[evGW0@PBEsol] trifluorophosphine (PF3) (Ama2), at a pressure of 8 GPa: calculated smallest direct gap = 9.795 eV
[HSE06] Al2As6GaIn3 (C222): calculated smallest direct gap = 1.196 eV